Simulation summary

Crystal & Space group & Case & Method & Remark & Highest-frequency Γ mode without LO–TO splitting [cm-1] \\
\hline
MgMo2O4 & Fd-3m & at 12 GPa & DFT-PBEsol & without LO-TO splitting & 809 \\
HgCN2 & P21/c & +2.4% uniaxial strain along [001], other dimensions held & rVV10 & without LO-TO splitting & 2024 \\
magnesium tantalum sulfide MgTa$_2$S$_6$ & C2/m, no. 12 & - & MACE-MPA-0 (machine-learned potential) & without LO-TO splitting & 443 \\
GeSn & Pmna, no. 53 & - & DFT-PBEsol & without LO-TO splitting & 260 \\
phi-AgIn2 & I4/mcm & at 0.5 GPa & PET-MAD-S 1.6 (machine-learned potential) & without LO-TO splitting & 172 \\
Cu2ZnSiS2Se2 & Fmm2 & - & DFT (LDA) & without LO-TO splitting & 461 \\
zirconium nickel silicide ZrNi$_2$Si$_2$ & I4/mmm, no. 139 & -0.75% equibiaxial strain in (110) & DFT-PBEsol & without LO-TO splitting & 510 \\
titanium oxide Ti$_6$O & P-31m, no. 162 & under uniaxial strain of +2.4% in the [0001] direction & DFT-r2SCAN & without LO-TO splitting & 490 \\
Fe-Co-Al compound Fe$_2$Co$_2$Al & R-3m, no. 166 & - & PET-OMat-S (machine-learned potential) & without LO-TO splitting & 343 \\
iridium palladium oxide IrPdO$_4$ & Cmmm, no. 65 & +0.75% equibiaxial strain in (001) & DFT-r2SCAN & without LO-TO splitting & 707 \\
Cu-Ga compound Cu$_5$Ga & Cmmm, no. 65 & -1% equibiaxial strain in (001) & DFT-HSE06 & without LO-TO splitting & 221 \\
yttrium scandium gallium nitride YSc$_2$GaN$_4$ & Pm, no. 6 & lattice parameters set to YIn$_2$GaN$_4$ values & DFT-PBEsol & without LO-TO splitting & 598 \\